Simulation summary

With HSE, we obtain for CoNiAl2 in P4/mmm, No. 123 a lowest Γ-point phonon frequency excluding acoustic modes (imaginary reported as negative) of 177.1 cm⁻¹.